We ran r2SCAN with HSE06 band edges on the TiGe2/ZnS(001) metal-semiconductor junction (remark: this method failed a lab check: a barrier's change between two contacts on one III–V crystal; this method failed a lab check: a barrier's change between two nitrides or other such compounds on Si or Ge) and found that its electron barrier height is 1.21 eV and its hole barrier height is 2.15 eV. When F-43m GaP(110) on Fd-3m La2Zr2O7(110) is calculated with r2SCAN+rVV10 with HSE06 band edges, the VBO (GaP − La2Zr2O7) is 2.72 eV and the CBO (GaP − La2Zr2O7) is -0.618 eV. When the TaSi2/Ge(100) metal-semiconductor junction is calculated with r2SCAN with HSE06 band edges, the electron barrier height is 0.541 eV and the hole barrier height is 0.112 eV. We ran r2SCAN+rVV10 with HSE06 band edges on a cubic MgO(100)/cubic Na3OCl(100) junction and found that its VBO (MgO − Na3OCl) is -0.426 eV and its CBO (MgO − Na3OCl) is 2.61 eV. When orthorhombic Mg2ZnSe2S in Cmc21, #36 is calculated with r2SCAN meta-GGA, the D_calc is 3.53 g/cm3, the ΔE vs. competing phases is 30 meV atom⁻¹ and the cohesive energy (E_coh) is 3.45 eV per atom. We ran r2SCAN+rVV10 on the cubic InTe(110)/cubic Cu(110) interface, coincidence cell 2 and found that its W_sep is 1.77 J/m², its minimum interfacial distance is 2.60 Å and its CPD is -0.127 eV. When a vertical GaS/GeSe heterostructure of monolayers is calculated with r2SCAN+rVV10, the binding energy Eb is 15.8 meV Å⁻², the separation between the two sheets is 3.45 Å and the interface dipole energy is -0.0631 eV. When an orthorhombic Si2N2O(110)/hexagonal AlN(11-20) junction is calculated with r2SCAN+rVV10 with HSE06 band edges, the VBO (Si2N2O − AlN) is -0.845 eV and the CBO (Si2N2O − AlN) is 0.161 eV. When Fm-3m Ag(110) on Pca21 ZrO2(110), fit 2 is calculated with r2SCAN+rVV10, the minimum interfacial distance is 2.29 Å and the interface dipole potential is 0.826 eV. We ran r2SCAN with HSE06 band edges on GaW on top of Al2O3 (remark: a learned potential made the glass; doubtful) and found that its hole barrier height is 4.25 eV. When the tetragonal ZnGa2Se4(100)/tetragonal BaTiO3(100) interface is calculated with r2SCAN+rVV10, the W_sep is 0.286 J/m², the minimum interfacial distance is 2.82 Å and the interface dipole potential is -0.642 eV. When the tetragonal CuAlTe2(110)/cubic ZnTe(110) interface is calculated with r2SCAN+rVV10, the W_sep is 0.934 J/m², the minimum interfacial distance is 2.55 Å and the interface dipole potential is 0.149 eV.